Crystal, Symmetry, Case, Theory, Remark, net spin moment [Bohr magnetons per atom]
MnCa2S3, #12, under an applied pressure of 4 GPa, HSE06, -, 0.00
BaCo2Si, P63/mmc, -, PBEsol, doubtful, 0.39
Ti2Ca2As2OCl2, #139, -, MS-B86bl, -, 0.15
VNb3O8, #47, -, PBEsol, -, 0.19